| Formula | Case | Method | Remark | Result |
|---|---|---|---|---|
| H-covered AlN(0001) | neutral P atom on N's site, H on three top atoms in four, 1.00 nm² cell | r²SCAN+rVV10 | this method missed its lab check | segregation energy from the sixth atomic layer to the fourth atomic layer (negative if favourable) -0.53 eV |
| (2×2) reconstruction of clean GaAs(111)A | neutral Se atom on As's site, surface cell area 1.66 nm² | HSE06-D3(BJ)//r²SCAN+rVV10 | r2SCAN+rVV10 missed its lab check; its electronic state is in doubt; may include the trapping of the dopant's carrier | ΔE(6→4), negative when favorable -0.15 eV |
| GaN (000-1) face covered with adsorbed hydrogen | neutral Y atom on Ga's site, 0.75 ML H coverage, 1.05 nm² surface cell | ωB97M-V//r²SCAN+rVV10 | r2SCAN+rVV10 missed its lab check; includes a rearrangement of the surface | ΔE(6→4), negative when favorable -0.29 eV |